First-principles data

[mBJ] Sc4SiGeO10 (space group I-4m2): hole effective mass (harmonic mean over directions) = 2.411 m_0
[r²SCAN] Ag2ZnSnO4 (space group Pc) (remark: doubtful: the gap is so narrow that the bands may be inverted): hole effective mass (harmonic mean over directions) = 3.129 m_0
[HLE17] B2NP (space group Pmc21): hole effective mass (harmonic mean over directions) = 0.406 m_0
[r²SCAN] Ta2VO6 (space group P-31m) (remark: doubtful): hole effective mass (harmonic mean over directions) = 3.087 m_0